Within DD-r2SCAN, a fluorine–calcium divacancy in CaF₂ (calcium difluoride) (space group Fm3̄m) (lowest-energy configuration for each charge state) (remark: not checked against measurements) is found to have an E(-/0) - E_VBM of 3.58 eV, a pressure dependence of the (0/-1) level above E_V, d(E_T − E_V)/dP of 26 meV/GPa and a pressure coefficient of the energy separation from the (0/-1) level up to the CBM of 45 meV/GPa.